Simulation summary

Formula  System  Method  Remark  Result
a-Si<sub>3</sub>N<sub>4</sub> with NH<sub>2</sub> and NH surface densities of 4.3 and 4.3 nm⁻²  band of the antisymmetric N-H stretch of weakly hydrogen-bonded NH2 bonded to Si (one mode per cell) at the reacting site after the step N-H* + Hf(NMe2)4 → N-Hf(NMe2)3* + HNMe2, in-plane cell area of 1.2 nm²  PBEsol  not checked against measurements; one small patch, and a learned potential made the glass; the product may have lower forms; rough, from few k-points  in-plane infrared intensity I<sub>x</sub> + I<sub>y</sub> per cell 74 km/mol
alpha-cristobalite SiO<sub>2</sub> (101) surface carrying 4.9 × 10¹⁴ single silanols/cm²  band of the O-H stretch of OH bonded to Si (one mode per cell) at the reacting site before the step O-SiH2I* + H2O → O-SiH2(OH)* + HI (earlier: SiH2I2 binds at O-H and loses I as HI), in-plane cell area of 1.6 nm²  PBEsol  not checked against measurements  I<sub>IR</sub> per cell (E ⊥ surface) 37 km/mol
otherwise H-covered Si(001)-2×1 with a top layer of Ge  band of the wag of SiH2 bonded to two Ge (one mode per cell) at the reacting site before the step SiH2* → Si* + H2(g) (bridging the two atoms of one dimer (Ge and Ge)), in-plane cell area of 2.4 nm²  PBEsol  not checked against measurements  I<sub>IR</sub> per cell (E ⊥ surface) 0.0 km/mol
amorphous InGaZnO4 with 6.9 OH per nm²  band of the O-C stretch of CH bonded to two C and O (mixed with the C-C stretch of CH3 bonded to C; one mode per cell) at the reacting site after the step O-AlMe(OiPr)* + H2O → O-Al(OH)(OiPr)* + CH4 (earlier: AlMe2(OiPr) monomer binds at O-H and loses Me as CH4), 1.2 nm² cell  r²SCAN+rVV10  not checked against measurements; one small patch, and a learned potential made the glass; the product may have lower forms  I<sub>IR</sub> per cell (E ⊥ surface) 26 km/mol